Simulation summary

Crystal & Symmetry & System & Method & Remark & Ionization potential [eV] \\
\hline
(110)-oriented CsKS surface & F$\bar{4}$3m, no. 216 & d$_{slab}$ = 8.2 Å & PBEsol & - & 3.28 \\
(11$\bar{2}$0)-oriented InGaNAs surface & P3m1, no. 156 & d$_{slab}$ = 7.1 Å & PBE & - & 4.52 \\
NaLaO$_2$ & - & (110)-oriented film, t ≈ 8 Å, outermost La atoms replaced with Sm & PBE & - & 2.94 \\
GeCSi4 & P-1 & (110) surface, 13.8 Å film & PBE & - & 4.77 \\
CdZnS$_2$ & - & (11$\bar{2}$0)-oriented film, ~8 Å thick, indexed on the ordered crystal's axes, outermost S replaced by Se & HSE06@PBE & - & 6.73 \\
GaAlB2N4 & P3m1 & (11-20) surface, 5.8 Å film & HSE06@PBE & - & 5.95 \\
(11$\bar{2}$0)-oriented BaCeO$_2$F$_2$ surface & R3m, no. 160 & d$_{slab}$ = 4.1 Å & PBE+U & - & 5.12 \\
GaScO3 & C2/m & (100) surface, 19.0 Å film & PBE & - & 6.46 \\
AlIn5As6 & Cm & (010) surface, 6.4 Å film & PBEsol & - & 5.02 \\
W$_2$MoS$_6$ & Cm, no. 8 & free-standing 2D crystal, 2-layer-thick film & optB88-vdW & doubtful & 5.55 \\
Sb$_2$Se$_2$Te & R3m, no. 160 & free-standing 2D crystal, 3-layer-thick film & HSE06@PBE & doubtful & 4.36 \\
(11$\bar{2}$0)-oriented SnCSi surface & P3m1, no. 156 & d$_{slab}$ = 3.6 Å & PBEsol & - & 5.14 \\
(110)-oriented CsTlClI surface & P4mm, no. 99 & d$_{slab}$ = 6.8 Å & WC & - & 5.01 \\
3R-MoSe$_2$ & - & free-standing 2D crystal, 3-layer-thick film & PBE+D3(BJ) & doubtful & 4.99 \\
TiSnS4 & - & (110) film, about 8 Å thick (on the ordered crystal's own axes), with Te for the outermost S & LDA & - & 5.74 \\
(11$\bar{2}$0)-oriented Cd$_2$Zn$_3$S$_5$ surface & R3m, no. 160 & d$_{slab}$ = 7.9 Å & rev-vdW-DF2 & - & 6.28 \\